Calculated properties

At the SevenNet-l3i5 (machine-learned potential) level, InSeO₃F (No. 2) (remark: without LO-TO splitting) shows a highest Γ-point phonon frequency of 805 cm⁻¹. According to MACE-MPA-0 (machine-learned potential), ScMoB₂ (No. 38) (remark: without LO-TO splitting) has a highest Γ-point phonon frequency of 657 cm⁻¹.